crystal	case	theory	remark	result
Ge-site-doped SiGe (F-43m) with 3.7×10²⁰ P atoms per cm³ (1.56% of that sublattice)	periodically doped ordered alloy, neutral impurities, r2SCAN cell parameters from before doping, excluding SOC	LAK on r2SCAN geometries	not checked against measurements	E_F − E_C (rigid-band approximation, undoped host at the same electron concentration) 0.145 eV; Fermi-level density of states N(E_F) for the same number of electrons in rigid host bands 3.9e+21 per eV per cm³
Ge-site-doped SiGe (F-43m) with 7.3×10²⁰ Sb atoms per cm³ (3.12% of that sublattice)	periodically doped ordered alloy, neutral impurities, r2SCAN cell parameters from before doping, excluding SOC	HSE06 on r2SCAN geometries	not checked against measurements	height of the Fermi level above the conduction band bottom 0.237 eV
InGaZnO4 (R3m) with Ta on 11.1% of the Ga sites (1.4×10²¹ cm⁻³)	crystal with Ga and Zn in separate layers, periodic array of neutral dopants, at the undoped r2SCAN lattice, no spin-orbit coupling	DFT (r2SCAN)	not checked against measurements	height of the Fermi level above the conduction band bottom 1.800 eV
3C-SiC (space group F-43m) with 0.926% of the Si atoms replaced by Te (4.5×10²⁰ cm⁻³)	neutral dopants in a periodic supercell, undoped r2SCAN lattice parameters, without SOC	TASK on r2SCAN geometries	not checked against measurements	height of the Fermi level above the conduction band bottom 0.470 eV
ZnO:Y (P63mc, [Y] = 1.2×10²¹ cm⁻³, 2.78% of Zn sites)	neutral dopants in a periodic supercell, undoped r2SCAN lattice parameters, without SOC	DFT (r2SCAN)	not checked against measurements	height of the Fermi level above the conduction band bottom 1.194 eV
3C-SiC (F-43m) with As on 6.25% of the Si sites (3.0×10²¹ cm⁻³)	periodic array of neutral dopants, at the undoped r2SCAN lattice, no spin-orbit coupling	HSE06 on r2SCAN geometries	not checked against measurements	penetration of the Fermi level into the conduction band of the impurity-free host with as many electrons in a uniform positive background 1.017 eV
tin-doped β-Ga₂O₃ (C2/m) at a doping level of 9.5×10²⁰ cm⁻³ (2.5% of the gallium sites)	periodically repeated neutral dopants, site with 6 O neighbors, r2SCAN lattice constants of the pristine host, no SOC	HSE06 on r2SCAN geometries	not checked against measurements	E_F − E_C (rigid-band approximation, undoped host at the same electron concentration) 1.044 eV; Fermi-level density of states N(E_F) for the same number of electrons in rigid host bands 1.7e+21 per eV per cm³
Si-site-doped SiGe (F-43m) with 2.2×10²⁰ P atoms per cm³ (0.926% of that sublattice)	periodically doped ordered alloy, neutral impurities, r2SCAN cell parameters from before doping, excluding SOC	TASK on r2SCAN geometries	not checked against measurements	E_F − E_C (rigid-band approximation, undoped host at the same electron concentration) 0.104 eV; Fermi-level density of states N(E_F) for the same number of electrons in rigid host bands 3.1e+21 per eV per cm³
3C-SiC (space group F-43m) with 0.926% of the C atoms replaced by Sb (4.5×10²⁰ cm⁻³)	neutral dopants in a periodic supercell, undoped r2SCAN lattice parameters, without SOC	DFT (r2SCAN)	not checked against measurements	height of the Fermi level above the conduction band bottom 0.262 eV
P6₃mc phase of GaN with 2.08% of its gallium atoms replaced by germanium (9.2×10²⁰ cm⁻³)	neutral dopants in a periodic supercell, undoped r2SCAN lattice parameters, without SOC	DFT (r2SCAN)	not checked against measurements	E_F − E_C (rigid-band approximation, undoped host at the same electron concentration) 1.173 eV; Fermi-level density of states N(E_F) for the same number of electrons in rigid host bands 1.7e+21 per eV per cm³
3C-SiC crystal (F-43m) with 1.8×10²¹ antimony atoms per cubic centimeter incorporated on 3.7% of its carbon sites	neutral dopants in a periodic supercell, undoped r2SCAN lattice parameters, without SOC	HSE06 on r2SCAN geometries	not checked against measurements	penetration of the Fermi level into the conduction band of the impurity-free host with as many electrons in a uniform positive background 0.745 eV
3C-SiC crystal (F-43m) with 3.0×10²¹ antimony atoms per cubic centimeter incorporated on 6.25% of its silicon sites	neutral dopants in a periodic supercell, undoped r2SCAN lattice parameters, without SOC	TASK on r2SCAN geometries	not checked against measurements	penetration of the Fermi level into the conduction band of the impurity-free host with as many electrons in a uniform positive background 1.040 eV
ZnO:Nb (P63mc, [Nb] = 2.6×10²¹ cm⁻³, 6.25% of Zn sites)	neutral dopants in a periodic supercell, undoped r2SCAN lattice parameters, without SOC	DFT (r2SCAN)	not checked against measurements	penetration of the Fermi level into the conduction band of the impurity-free host with as many electrons in a uniform positive background 1.785 eV
O-site-doped In₂O₃ (Ia-3) with [F]/([F] + [O]) = 2.08% (9.5×10²⁰ cm⁻³)	neutral dopants in a periodic supercell, undoped r2SCAN lattice parameters, without SOC	HSE06 on r2SCAN geometries	not checked against measurements	penetration of the Fermi level into the conduction band of the impurity-free host with as many electrons in a uniform positive background 1.230 eV
β-Ga2O3 (C2/m) with Zr on 1.67% of the Ga sites (6.3×10²⁰ cm⁻³)	periodic array of neutral dopants, site beside 6 O, at the undoped r2SCAN lattice, no spin-orbit coupling	TASK on r2SCAN geometries	not checked against measurements	height of the Fermi level above the conduction band bottom 0.762 eV
3C-SiC crystal (F-43m) with 3.0×10²¹ bismuth atoms per cubic centimeter incorporated on 6.25% of its carbon sites	neutral dopants in a periodic supercell, undoped r2SCAN lattice parameters, without SOC	DFT (r2SCAN)	not checked against measurements	penetration of the Fermi level into the conduction band of the impurity-free host with as many electrons in a uniform positive background 0.963 eV